Simulation summary

Crystal  Space group  System  Theory  Ionization energy [eV]
LaOSe  P2₁/c, No. 14  (100) face  DFT-r2SCAN  4.75
hexagonal YGaO3  P63cm  (11-20) surface  DFT-r2SCAN  6.09
CsVN₂  Fd3̄m, No. 227  (111) face  DFT-r2SCAN  2.46
tetragonal scheelite bismuth vanadium tetraoxide  I4₁/a, No. 88  (101) face  DFT-r2SCAN  6.30
KIrSe₂  R3̄m, No. 166  (0001) face  r2SCAN+rVV10  1.45
Zn2SeS  R3m  (11-20) surface  r2SCAN+rVV10  6.08
ZnAlSiN₃  P2₁, No. 4  (101) face  DFT-r2SCAN  5.54
NbOF  P6₃mc, No. 186  (213̄0) face  r2SCAN+rVV10  4.28